Calculated properties

## La2W (space group I4/mmm)
r2SCAN meta-GGA results
DOS within ~0.2 eV of EF: 1.195 states/eV per atom
mean magnitude of the group velocity on the Fermi surface: 3.422 10⁵ m/s

## cubic Fe6PtPd (space group Fm-3m, cubic), +0.5% uniaxial strain along [001]
PBEsol+SOC results
DOS within ~0.2 eV of EF: 1.074 states/eV per atom
maximum spin magnetic moment on a single atom: 2.611 Bohr magnetons
highest atom-resolved orbital moment mL in absolute value: 0.072 Bohr magnetons

## tetragonal Co4PtAl5 (space group P4/mmm, tetragonal), +1.6% biaxial strain in the (001) plane
HSE06 hybrid DFT results
DOS within ~0.2 eV of EF: 0.133 states/eV per atom

## monoclinic Ca2Pd6Ga (space group C2/m, monoclinic), -2% uniaxial strain along [100]
r2SCAN meta-GGA results
DOS within ~0.2 eV of EF: 0.335 states/eV per atom
ΔE vs. the undeformed cell: 2.528 meV per atom
axial stress under uniaxial loading (tensile positive): -2.283 GPa

## rhombohedral rhenium hexafluoride (space group R-3, rhombohedral)
vdW-DF2 results
DOS within ~0.2 eV of EF: 1.002 states/eV per atom
near-EF spin polarization: 99.66 %
maximum spin magnetic moment on a single atom: 0.708 Bohr magnetons

## orthorhombic Zr3Ga4 (space group Immm, orthorhombic)
r2SCAN meta-GGA results
DOS within ~0.2 eV of EF: 0.416 states/eV per atom

## cubic gold diantimonide (space group Fm-3m, cubic), on the lattice of AuAl2
DFT-LDA results
DOS within ~0.2 eV of EF: 0.455 states/eV per atom
mean magnitude of the group velocity on the Fermi surface: 9.610 10⁵ m/s

## monoclinic HfAl3C2N2 (space group C2/m, monoclinic)
r2SCAN meta-GGA results
DOS within ~0.2 eV of EF: 0.247 states/eV per atom

## monoclinic Co2Ag3Al2 (space group C2/m, monoclinic), -2.4% biaxial strain in the (001) plane
v2-sregTM results
DOS within ~0.2 eV of EF: 0.589 states/eV per atom

## trigonal Y3PdCd2 (space group P-3m1, trigonal)
r2SCAN meta-GGA results
DOS within ~0.2 eV of EF: 0.541 states/eV per atom

## tetragonal RuZn (space group P4/mmm, tetragonal), on the lattice of FeZn
DFT (PBEsol) results
DOS within ~0.2 eV of EF: 1.220 states/eV per atom
mean magnitude of the group velocity on the Fermi surface: 4.357 10⁵ m/s

## CuAl2-type AgIn2, -1.5% uniaxial strain along [001]
DFT (PBEsol) results
DOS within ~0.2 eV of EF: 0.396 states/eV per atom

## tetragonal Rh4Ir2In2BC (space group I4/mmm, tetragonal)
WC results
DOS within ~0.2 eV of EF: 0.522 states/eV per atom

## rhombohedral Ca2RhPt3 (space group R-3m, rhombohedral)
r2SCAN meta-GGA results
DOS within ~0.2 eV of EF: 0.366 states/eV per atom

## monoclinic Cu2HgGeSeS2Te (space group Cm, monoclinic)
DFT (PBEsol) results
DOS within ~0.2 eV of EF: 0.063 states/eV per atom
Voigt–Reuss–Hill shear modulus: 23.90 GPa
E_VRH: 64.08 GPa
Poisson's ratio (Voigt–Reuss–Hill average): 0.341
longitudinal wave speed cL in a polycrystal: 3.974 km s⁻¹
shear sound speed (polycrystalline): 1.954 km s⁻¹

## W3Pb (space group Pm-3n), +0.5% biaxial strain in the (111) plane
DFT (PBEsol) results
DOS within ~0.2 eV of EF: 0.569 states/eV per atom
ΔE vs. the undeformed cell: 0.711 meV per atom
⟨σ∥⟩ (tension positive): 1.401 GPa

## rhombohedral LiRuSe3 (space group R-3, rhombohedral)
vdW-DF3-opt2 results
DOS within ~0.2 eV of EF: 0.811 states/eV per atom

## orthorhombic ScZr4In (space group Cmmm, orthorhombic)
HSE06 hybrid DFT results
DOS within ~0.2 eV of EF: 0.618 states/eV per atom

## Ti2Ta5 (space group R-3m)
r²SCAN-L results
DOS within ~0.2 eV of EF: 1.684 states/eV per atom

## Ni2W2Si3Ge (space group P4mm)
optB88-vdW results
DOS within ~0.2 eV of EF: 0.754 states/eV per atom

## orthorhombic WRu2Co (space group Pmm2, orthorhombic), on the lattice of NbRu2Co
HSE06 hybrid DFT results
DOS within ~0.2 eV of EF: 0.471 states/eV per atom

## LuWF6 (space group Fm-3m)
mBEEF results
DOS within ~0.2 eV of EF: 1.761 states/eV per atom

## tetragonal yttrium disilicide, +2.4% biaxial strain in the (001) plane
r²SCAN+D3(BJ) results
DOS within ~0.2 eV of EF: 0.443 states/eV per atom
ΔE vs. the undeformed cell: 3.769 meV per atom
⟨σ∥⟩ (tension positive): 0.437 GPa

## Mg3Lu4Ga (space group P4/mmm)
OFR2 results
DOS within ~0.2 eV of EF: 0.789 states/eV per atom